| Compound | Space group | Functional | Result |
|---|---|---|---|
| cubic SrMgTi₂O₆ | Fm3̄m | MACE-MPA-0 (machine-learned potential) | cell volume per atom 12 A^3/atom |
| orthorhombic ordered InTe₀.₅S₀.₅ | Fmmm | PET-MAD-S 1.6 (machine-learned potential) | E_f -0.5 eV/atom |